Computed values

PET-OMAD-S (machine-learned potential) gives Pt3Hg (Pm-3m) (+1.6% biaxial strain in the (111) plane) (remark: without LO-TO splitting) a highest optical phonon frequency at Γ of 173 cm-1.
PET-MAD-S 1.6 (machine-learned potential) gives ordered Sc$_{0.75}$Al$_{0.25}$N (I4/mmm, no. 139) (+1% (001) biaxial strain) (remark: without LO-TO splitting) a highest optical phonon frequency at Γ of 624 cm-1.